{"formula": "CsAgCl3", "sg": "I4/mmm, No. 139", "case": "neutral Cl vacancy (V_Cl) (5-fold site), 40-atom cell", "xc": "r2SCAN-L", "density of states N(E) averaged over approximately EF ± 0.4 eV [states/eV per atom]": 0.252}
{"formula": "(001) K2SCl6 surface", "sg": "C2/m, No. 12", "case": "11.1 Å film", "xc": "PET-OMAD-S (machine-learned potential)", "specific surface energy [J/m^2]": 0.1}
{"formula": "BaRhCoSn2", "sg": "P4/nmm, No. 129", "xc": "r2SCAN", "lattice parameter along the a axis [Å]": 4.591, "c lattice constant [Å]": 10.61, "D_calc [g/cm^3]": 7.971, "⟨dNN⟩ [Å]": 2.813, "mean interatomic distance between barium and its 18 nearest neighbouring atoms [Å]": 3.559}
{"formula": "Cu3NbS2Te2", "sg": "Cmm2, No. 35", "xc": "HSE06", "computed maximum gap around the Fermi energy [eV]": 1.701, "computed E_LUMO − E_HOMO [eV]": 1.701}
{"formula": "Fe2Co5PtNi4", "sg": "P-1", "xc": "HSE06", "remark": "doubtful: it includes the strain energy of another functional's geometry", "energy of mixing ΔE_mix (reference states: FePt3Ni2 and FeCo3Ni2, both in space group P-1) [meV atom⁻¹]": -7.998}
{"formula": "Ag4CdGe2S7", "sg": "Cc, No. 9", "case": "B dopant on a Ge site (B_Ge) (site 2 of 2), 1 in 4", "xc": "r2SCAN+SOC", "remark": "doubtful: it includes the strain energy of another functional's geometry", "substitution energy [eV]": 0.8}
{"formula": "LaCoBC", "sg": "P4/nmm", "case": "(001) surface, 7.7 Å film", "xc": "vdW-DF-cx", "computed E_gap [eV]": 0.0}
{"formula": "PbCN2", "sg": "Pnma, No. 62", "case": "2D sheet, 2 layers", "xc": "HSE06", "computed minimum vertical band gap [eV]": 2.990}